Computed values

Within GGA-PBEsol, ordered Ba₀.₅Ca₀.₅CuAs₀.₅Sb₀.₅ (Pmm2) (SL with (m, n) = (2, 2)) is found to have a cell volume per atom of 23.8 Å3/atom. AgBi (Pmma) was studied in BLYP, where its cell volume per atom equals 27.1 Å3/atom. Cu2TlInSe4 (P2221) (2 + 2 superlattice) was studied in PET-OMat-S (machine-learned potential), where its cell volume per atom equals 26.0 Å3/atom. Within r²SCAN, Hf₄ZnSn (P4/nmm) (SL with (m, n) = (2, 2)) is found to have a cell volume per atom of 20.9 Å3/atom. LiLa₂AuO₂S₂ (P4̄m2) was studied in vdW-DF2, where its cell volume per atom equals 19.8 Å3/atom. Within r²SCAN, Pt2AuIn (I4/mmm) is found to have a cell volume per atom of 16.9 Å3/atom. IrRh₂Ga₃ (P4/mmm) was studied in PET-OMat-S (machine-learned potential), where its cell volume per atom equals 14.1 Å3/atom. Within PET-MAD-S 1.6 (machine-learned potential), Ba₂Pt₂InSnGe₄ (P4mm) (SL with (m, n) = (2, 2)) is found to have a cell volume per atom of 23.5 Å3/atom. Within r²SCAN, ordered Ba₀.₅Sr₀.₅Se₀.₂₅S₀.₂₅Te₀.₅ (Pmm2) (SL with (m, n) = (1, 1)) is found to have a cell volume per atom of 36.6 Å3/atom. Within r²SCAN, ordered PtPdSi₀.₅Ge₀.₅ (P4mm) (SL with (m, n) = (1, 1)) is found to have a cell volume per atom of 15.5 Å3/atom. Within r²SCAN, LaV₂Si₂C (P4/mmm) is found to have a cell volume per atom of 15.5 Å3/atom. InGaAl2N3P (R3m) (2 + 2 superlattice) was studied in GGA-PBEsol, where its cell volume per atom equals 13.8 Å3/atom.